At the transition-state theory on RPBE//r2SCAN+rVV10 level, the etch step *RuF3 + *F → RuF4(g) (the Ru is an adatom, and takes F from the terrace) on RuAl(110) with 1.0 F per nm² on its terrace (1.00 nm² cell) (remark: not checked against measurements; a higher saddle may lie on the way; its electronic state is in doubt; r2SCAN+rVV10's magnetism here may be an artefact; the products lie above the transition state) shows a log10 of the rate constant of crossing the barrier in s⁻¹ (25 °C) of -4.4, a log10 of the rate constant of crossing the barrier in s⁻¹ (250 °C) of 3.1 and a log10 of the rate constant of crossing the barrier in s⁻¹ (600 °C) of 7.0.
According to transition-state theory on r2SCAN+rVV10, the reaction O-Ta(NtBu)(NEt2)2* + H2O → O-Ta(NtBu)(NEt2)(OH)* + HNEt2 (co-reactant's ligand exchange; following O-H* + Ta(NtBu)(NEt2)3 → O-Ta(NtBu)(NEt2)2* + HNEt2; the grafted Ta is bonded to one O and two OH of the surface) on hydroxylated α-Al<sub>2</sub>O<sub>3</sub>(0001), with 15.3 bridging OH per nm² (1.37 nm² cell) (remark: this method missed its lab check on barriers; a higher saddle may lie on the way; a lower path may exist) has a log10 of the rate constant of crossing the barrier in s⁻¹ (from the adsorbed state, 300 °C) of 1.2 and a log10 of the rate constant of crossing the barrier in s⁻¹ (from the adsorbed state, 400 °C) of 2.9.
At the transition-state theory on HSE06-D3(BJ)//r2SCAN+rVV10 with a CCSD(T) cluster correction level, the etch step (*O)3SiF + HCl(g) + NH3(g) → (*O)2SiClF + *OH + NH3(g) (HCl breaking the Si-O back bond, with NH3 as the proton's relay) on amorphous SiO<sub>2</sub> surface with a coverage of 4.1 OH/nm² (at the Si that starts bonded to F at 1.58, O at 1.60, O at 1.61 and O at 1.63 Å, whose 1.63 Å bond breaks, 1.45 nm² cell) (remark: r2SCAN+rVV10 missed its lab check on barriers; a higher saddle may lie on the way; a proton is already shared or passed in the adsorbed state; one patch of a glass that a learned potential made; one site of one small amorphous model; the reference surface relaxed to a lower form; the saddle covers only a later part of the step; the surface is metastable, as it has a lower form) shows a log10 of the rate constant of crossing the barrier in s⁻¹ (from the adsorbed state, 25 °C) of -12.7, a log10 of the rate constant of crossing the barrier in s⁻¹ (from the adsorbed state, 250 °C) of -1.9 and a log10 of the rate constant of crossing the barrier in s⁻¹ (from the adsorbed state, 600 °C) of 4.0.
At the transition-state theory on RPBE//r2SCAN+rVV10 level, the reaction Ga(CH3)2* → GaCH3* + CH3* (decomposition of an adsorbed fragment; the group's CH3 moves to a surface Al atom that is three or more bonds from its site, and its Ga atom bonds to a surface As atom that is two bonds from its site) at two bonded surface atoms (Al-CH3 and As-Ga(CH3)2) on otherwise clean (110)-oriented AlAs surface (1.36 nm² cell) (remark: r2SCAN+rVV10 missed its lab check on barriers) shows a log10 of the rate constant of crossing the barrier in s⁻¹ (400 °C) of 7.1, a log10 of the rate constant of crossing the barrier in s⁻¹ (550 °C) of 8.1 and a log10 of the rate constant of crossing the barrier in s⁻¹ (700 °C) of 8.8.
According to transition-state theory on rev-vdW-DF2//r2SCAN+rVV10, the etch step (*Ge)(*Si)GeCl2 + Cl(g) → (*Ge)GeCl3 + *Si• (Cl• breaking the Ge-Si back bond, from the Ge side; once the site has reacted with 1 Cl2) on Si<sub>0.5</sub>Ge<sub>0.5</sub>(100)(2×1) with one Cl per dimer atom (at a site where one Ge atom starts bonded to Cl at 2.18, Cl at 2.27, Si at 2.44, Ge at 2.53 Å, 1.22 nm² cell) (remark: r2SCAN+rVV10 missed its lab check on barriers; includes the strain of a crowded layer; one random arrangement of the alloy; semilocal DFT tends to lower or remove radicals' barriers; the path was followed in a higher electronic state; the saddle may be that of another motion) has a log10 of the rate constant of crossing the barrier in s⁻¹ (from the adsorbed state, 25 °C) of 6.4, a log10 of the rate constant of crossing the barrier in s⁻¹ (from the adsorbed state, 250 °C) of 8.9 and a log10 of the rate constant of crossing the barrier in s⁻¹ (from the adsorbed state, 600 °C) of 10.3.
At the transition-state theory on HSE06-D3(BJ)//r2SCAN+rVV10 level, the reaction AsH2C(CH3)3(g) + Cl* → AsHC(CH3)3* + HCl(g) (exchange with a surface group; the molecule's H atom bonds to the surface group's Cl atom, and the rest of the molecule stays on the surface) at a surface Ga atom on otherwise clean (110)-oriented GaSb surface (a neighbouring Sb bears H, 1.58 nm² cell) (remark: not checked against measurements; the products lie above the transition state) shows a log10 of the rate constant of crossing the barrier in s⁻¹ (from the adsorbed state, 400 °C) of 4.5, a log10 of the rate constant of crossing the barrier in s⁻¹ (from the adsorbed state, 550 °C) of 6.1 and a log10 of the rate constant of crossing the barrier in s⁻¹ (from the adsorbed state, 700 °C) of 7.3.
According to transition-state theory on HSE06-D3(BJ)//r2SCAN+rVV10, the reaction GeH3C4H9(g) → GeH2C4H9* + H* (dissociative adsorption; GeH2C4H9 goes to the Si adatom and H to the Si rest atom) at an adatom and the nearest rest atom (bare Si and bare Si) on clean Si(111) 2×2 surface with Si adatoms (1.54 nm² cell) (remark: r2SCAN+rVV10 missed its lab check on barriers; a barrierless path may exist; a lower path may exist) has a log10 of the rate constant of crossing the barrier in s⁻¹ (from the adsorbed state, 400 °C) of 6.7, a log10 of the rate constant of crossing the barrier in s⁻¹ (from the adsorbed state, 600 °C) of 8.1, a log10 of the rate constant of crossing the barrier in s⁻¹ (from the adsorbed state, 800 °C) of 8.9 and a log10 of the rate constant of crossing the barrier in s⁻¹ (from the adsorbed state, 1000 °C) of 9.5.
At the transition-state theory on ωB97M-V//r2SCAN+rVV10 level, the reaction AsH2C(CH3)3(g) + CH3* → AsHC(CH3)3* + CH4(g) (exchange with a surface group; the molecule's H atom bonds to the surface group's C atom, and the rest of the molecule stays on the surface) at a surface Al atom on otherwise clean (110)-oriented AlSb surface (a neighbouring Sb bears H, 1.61 nm² cell) (remark: not checked against measurements) shows a log10 of the rate constant of crossing the barrier in s⁻¹ (from the adsorbed state, 400 °C) of 1.5, a log10 of the rate constant of crossing the barrier in s⁻¹ (from the adsorbed state, 550 °C) of 3.5 and a log10 of the rate constant of crossing the barrier in s⁻¹ (from the adsorbed state, 700 °C) of 4.9.
According to transition-state theory on HSE06-D3(BJ)//r2SCAN+rVV10 with a ωB97M-V cluster correction, the reaction NH2* + aniline → NHPh* + NH3 (surface group's replacement) on β-phase Si<sub>3</sub>N<sub>4</sub>(0001) at coverages of 6.0 NH<sub>2</sub> nm⁻² and 6.0 NH nm⁻² (1.50 nm² cell) (remark: not checked against measurements) has a log10 of the rate constant of crossing the barrier in s⁻¹ (from the adsorbed state, 100 °C) of -17.1, a log10 of the rate constant of crossing the barrier in s⁻¹ (from the adsorbed state, 200 °C) of -10.9, a log10 of the rate constant of crossing the barrier in s⁻¹ (from the adsorbed state, 300 °C) of -6.8 and a log10 of the rate constant of crossing the barrier in s⁻¹ (from the adsorbed state, 400 °C) of -4.0.
At the transition-state theory on HSE06-D3(BJ)//r2SCAN+rVV10 level, the etch step (*NH)2(*O)SiF + HF(g) + H2O(g) → (*NH)(*O)SiF2 + *NH2 + H2O(g) (HF breaking the Si-N back bond, with H2O as the proton's relay) on amorphous Si2N2O with 1.7 NH2, 3.4 OH and 3.4 NH per nm² (at the Si that starts bonded to F at 1.59, O at 1.64, N at 1.69 and N at 1.71 Å, whose 1.71 Å bond breaks, 1.18 nm² cell) (remark: r2SCAN+rVV10 missed its lab check on barriers; a higher saddle may lie on the way; a proton is already shared or passed in the adsorbed state; its edge-sharing tetrahedra may be unusually reactive; one patch of a glass that a learned potential made; one site of one small amorphous model; the surface is metastable, as it has a lower form) shows a log10 of the rate constant of crossing the barrier in s⁻¹ (from the adsorbed state, 25 °C) of -9.6, a log10 of the rate constant of crossing the barrier in s⁻¹ (from the adsorbed state, 250 °C) of -0.5 and a log10 of the rate constant of crossing the barrier in s⁻¹ (from the adsorbed state, 600 °C) of 4.2.
According to transition-state theory on RPBE//r2SCAN+rVV10, the reaction AsH3(g) → AsH2* + H* (dissociative adsorption; AsH2 goes to the Ge atom and H to the P atom) at the two atoms of one dimer (bare Ge and bare P) on 2×1-reconstructed clean Ge(001) (2.56 nm² cell) (remark: r2SCAN+rVV10 missed its lab check on barriers; the adsorbed state is at another site) has a log10 of the rate constant of crossing the barrier in s⁻¹ (from the adsorbed state, 300 °C) of 6.0, a log10 of the rate constant of crossing the barrier in s⁻¹ (from the adsorbed state, 400 °C) of 7.0 and a log10 of the rate constant of crossing the barrier in s⁻¹ (from the adsorbed state, 500 °C) of 7.7.
At the transition-state theory on r2SCAN+rVV10 level, the etch step *Re + *O → ReO(g) (the Re is an adatom, and takes O from the terrace) on O-covered Re(0001) (1.0 O atoms per nm² on the terrace) (1.05 nm² cell) (remark: not checked against measurements; the products lie above the transition state) shows a log10 of the rate constant of crossing the barrier in s⁻¹ (25 °C) of -14.2, a log10 of the rate constant of crossing the barrier in s⁻¹ (250 °C) of -2.3 and a log10 of the rate constant of crossing the barrier in s⁻¹ (600 °C) of 4.1.
At the transition-state theory on r2SCAN+rVV10 level, the reaction PH2C(CH3)3(g) → PHC(CH3)3* + H* (dissociative adsorption; PHC(CH3)3 goes to the Ga atom and H to the As atom) at two bonded surface atoms (bare Ga and bare As) on clean (2×2)-reconstructed GaAs(111)A surface (1.66 nm² cell) (remark: this method missed its lab check on barriers) shows a log10 of the rate constant of crossing the barrier in s⁻¹ (from the adsorbed state, 400 °C) of 3.3, a log10 of the rate constant of crossing the barrier in s⁻¹ (from the adsorbed state, 550 °C) of 5.1 and a log10 of the rate constant of crossing the barrier in s⁻¹ (from the adsorbed state, 700 °C) of 6.3.
At the transition-state theory on r2SCAN+rVV10 level, the reaction O-H* + O-TiBr3* → (O)2TiBr2* + HBr (later ligand exchange; following O-H* + TiBr4 → O-TiBr3* + HBr; the grafted Ti is bonded to one O and one OH of the surface) on hydroxylated anatase TiO<sub>2</sub>(001) surface with a terminal OH density of 4.7 nm⁻² (1.28 nm² cell) (remark: this method missed its lab check on barriers) shows a log10 of the rate constant of crossing the barrier in s⁻¹ (100 °C) of 7.1, a log10 of the rate constant of crossing the barrier in s⁻¹ (200 °C) of 8.2, a log10 of the rate constant of crossing the barrier in s⁻¹ (300 °C) of 8.9 and a log10 of the rate constant of crossing the barrier in s⁻¹ (400 °C) of 9.4.
At the transition-state theory on HSE06-D3(BJ)//r2SCAN+rVV10 level, the reaction O-H* + InMe3 → O-InMe2* + CH4 (first ligand exchange) on wurtzite ZnO(10-10) surface, hydroxylated to 3.0 terminal OH nm⁻² and 3.0 bridging OH nm⁻², with 3.0 H<sub>2</sub>O nm⁻² (1.34 nm² cell) (remark: r2SCAN+rVV10 missed its lab check on barriers; other bonds change too) shows a log10 of the rate constant of crossing the barrier in s⁻¹ (from the adsorbed state, 100 °C) of 5.0, a log10 of the rate constant of crossing the barrier in s⁻¹ (from the adsorbed state, 200 °C) of 6.8, a log10 of the rate constant of crossing the barrier in s⁻¹ (from the adsorbed state, 300 °C) of 7.9 and a log10 of the rate constant of crossing the barrier in s⁻¹ (from the adsorbed state, 400 °C) of 8.7.
According to transition-state theory on HSE06-D3(BJ)//r2SCAN+rVV10, the reaction AsH2C(CH3)3(g) → AsHC(CH3)3* + H* (dissociative adsorption) at the two atoms of one dimer (bare As and bare As) on clean (001) surface of InAs in the β2(2×4) structure (the dimer is a top one, 2.96 nm² cell) (remark: r2SCAN+rVV10 missed its lab check on barriers; the adsorbed state is at another site) has a log10 of the rate constant of crossing the barrier in s⁻¹ (from the adsorbed state, 400 °C) of 1.6, a log10 of the rate constant of crossing the barrier in s⁻¹ (from the adsorbed state, 550 °C) of 3.7 and a log10 of the rate constant of crossing the barrier in s⁻¹ (from the adsorbed state, 700 °C) of 5.2.
At the transition-state theory on r2SCAN+rVV10 level, the reaction OH* + H2S → SH* + H2O (surface group's replacement) on hydroxylated In<sub>2</sub>O<sub>3</sub> (bixbyite) (111), 3.4 bridging OH/nm^2 (1.78 nm² cell) (remark: not checked against measurements; a barrierless path may exist; the product isn't quite the equation's; the saddle may be that of another motion) shows a log10 of the rate constant of crossing the barrier in s⁻¹ (from an intermediate, 100 °C) of 9.7, a log10 of the rate constant of crossing the barrier in s⁻¹ (from an intermediate, 200 °C) of 10.3, a log10 of the rate constant of crossing the barrier in s⁻¹ (from an intermediate, 300 °C) of 10.6 and a log10 of the rate constant of crossing the barrier in s⁻¹ (from an intermediate, 400 °C) of 10.8.
According to transition-state theory on HSE06-D3(BJ)//r2SCAN+rVV10, the reaction Ge-H* + ZrCl4 → Ge-Cl* + ZrHCl3 (ligand's swap with surface hydrogen) on Ge(100)-(2×1), with one H on each dimer atom (1.28 nm² cell) (remark: not checked against measurements; the products lie above the transition state) has a log10 of the rate constant of crossing the barrier in s⁻¹ (from the adsorbed state, 300 °C) of 1.8 and a log10 of the rate constant of crossing the barrier in s⁻¹ (from the adsorbed state, 400 °C) of 3.3.
According to transition-state theory on r2SCAN+rVV10, the reaction CH3* + H* → CH4(g) (recombinative desorption) at two bonded surface atoms (In-CH3 and Sb-H) on otherwise clean (110)-oriented InSb surface (1.80 nm² cell) (remark: this method missed its lab check on barriers) has a log10 of the rate constant of crossing the barrier in s⁻¹ (300 °C) of 1.6, a log10 of the rate constant of crossing the barrier in s⁻¹ (400 °C) of 3.3 and a log10 of the rate constant of crossing the barrier in s⁻¹ (500 °C) of 4.5.
According to transition-state theory on HSE06-D3(BJ)//r2SCAN+rVV10, the reaction N-GaCl2* + NH3 → N-GaCl(NH2)* + HCl (co-reactant's ligand exchange; following N-H* + GaCl3 → N-GaCl2* + HCl; the grafted Ga is bonded to one N and one NH2 of the surface) on (10-10) surface of GaN with one NH<sub>2</sub> group on each outermost gallium atom and one hydrogen atom on each outermost nitrogen atom (0.99 nm² cell) (remark: r2SCAN+rVV10 missed its lab check on barriers; a higher saddle may lie on the way; the products lie above the transition state) has a log10 of the rate constant of crossing the barrier in s⁻¹ (from the adsorbed state, 300 °C) of 4.0 and a log10 of the rate constant of crossing the barrier in s⁻¹ (from the adsorbed state, 400 °C) of 5.1.